First-principles data

| formula | space group | method | remark | heat of formation [eV atom⁻¹] |
|---|---|---|---|---|
| Ir$_4$Sc$_5$Mg | No. 123 | r2SCAN+D3(BJ) | - | -0.95 |
| ordered PbCdS$_{1.5}$Te$_{0.5}$ | No. 8 | r2SCAN+SOC | doubtful: it includes the strain energy of another functional's geometry | -0.55 |